Zr2Si (I4/mcm), Sb substituting for Si, 1 in 8 by r²SCAN+SOC → ΔE_sub 0.50 eV
layered NbLiO2, magnesium-for-lithium substitution, sublattice concentration 1/8 by SevenNet-l3i5 (machine-learned potential) → ΔE_sub -0.16 eV
IrN2 (P21/c), Cr substituting for Ir, 1 in 16 by r²SCAN+rVV10 → ΔE_sub -1.47 eV
BaSi4O9 (P-6c2), Pb substituting for Si (4-fold site), 1 in 8 by r²SCAN+rVV10 → ΔE_sub 7.76 eV
AlInAsSb (R3m), zinc-for-aluminum substitution, sublattice concentration 1/7 by GGA-PBEsol → ΔE_sub 0.75 eV
Zr3AlN (Cmcm), Ti substituting for Zr (14-fold site), 1 in 18 by r²SCAN+SOC (remark: doubtful: it includes the strain energy of another functional's geometry) → ΔE_sub 0.40 eV
YSi3 (I4/mmm), lutetium-for-yttrium substitution (17-fold site), sublattice concentration 1/8 by PBEsol+SOC → ΔE_sub 0.29 eV
InNbO4 (P2/c), As substituting for Nb, 1 in 4 by HSE06 (remark: doubtful: it includes the strain energy of another functional's geometry) → ΔE_sub 6.04 eV